First-principles data

formula	symmetry	method	remark	formation energy [eV per atom]
VWTi2Si4	Pmm2	SevenNet-l3i5 (machine-learned potential)	-	-0.41
Sr2GaNbO6	I4/m	SCAN	-	-3.04
trigonal PbSrTeO6	P312	PBEsol	-	-1.56
monoclinic ordered Na0.75Li1.25S	Pm	MACE-MPA-0+D3(BJ) (machine-learned potential)	-	-1.29
CaIrRhO6	P312	r2SCAN	-	-1.37
tetragonal Cd5OTe4	I-4m2	SevenNet-l3i5 (machine-learned potential)	-	-0.51
triclinic Ga4In2NP4As	P1	MACE-MPA-0+D3(BJ) (machine-learned potential)	-	-0.27
tetragonal NiPt2Mo	P4/mmm	LDA	doubtful	-0.10
cubic OsSrNa2O6	Fm-3m	MACE-MPA-0 (machine-learned potential)	-	-1.69
trigonal Hf2GeN4	P-3m1	WC	doubtful: it includes the strain energy of another functional's geometry	-0.87
orthorhombic ordered In1.5Ga0.5NAs	Cmm2	HSE06	-	0.04
tetragonal ZnAu4Li3	P4/mmm	LDA	doubtful: it includes the strain energy of another functional's geometry	-0.48
trigonal In6N3PAs2	P31m	PBEsol	-	0.12
rhombohedral TaNS	R-3m	LDA	doubtful: it includes the strain energy of another functional's geometry	-1.30
tetragonal SnMnSr	P4/nmm	rVV10	-	-0.25
orthorhombic Al2GaB2N5	Imm2	SCAN	doubtful: it includes the strain energy of another functional's geometry	-1.11
tetragonal Ga2Rh3V	P4/mmm	PBEsol	-	-0.60
BiAuOSe	Cmme	MACE-MPA-0 (machine-learned potential)	-	-0.67
cubic Mo3V	Fm-3m	PBEsol	-	-0.10
orthorhombic BiSbSe3	Pmn2_1	LDA	-	-0.32
cubic IrSc2Mg	Fm-3m	r²SCAN+SOC	-	-0.62
Ag4TeSe	P4mm	LDA	-	0.05
trigonal In2YbSb2	P-3m1	r2SCAN	doubtful	-0.39
Pd2PtIn3	P-3m1	r²SCAN+rVV10	-	-0.57